With HSE06, we obtain for an In vacancy near the interface of Al2O3 on cation-terminated In0.5Ga0.5As(001) (9.3 Å into the In0.5Ga0.5As from interface 2, the lower cation-terminated (001) face of In0.5Ga0.5As against Al2O3, at a site bonded to 4 As) (remark: one site in one model; a metastable level; the defect moves or rebonds away from this site; not converged with the cell's size; this method missed its lab check) a trap energy E<sub>T</sub> − E<sub>V</sub> for the 0/-1 transition, with respect to the In<sub>0.5</sub>Ga<sub>0.5</sub>As valence band of 0.25 eV, an E<sub>CBM</sub>(In<sub>0.5</sub>Ga<sub>0.5</sub>As) − ε(0/-1) of 0.27 eV, an ε(0/-1) − E<sub>VBM</sub>, a-Al<sub>2</sub>O<sub>3</sub> of 2.12 eV and a (0/-1) charge transition level below the CBM of amorphous Al<sub>2</sub>O<sub>3</sub> of 3.32 eV.